Within r²SCAN, tetragonal LaOF (P4/nmm) (remark: doubtful: it includes the strain energy of another functional's geometry) is found to have a total-energy difference E − E_R-3m of 2.27 meV atom⁻¹.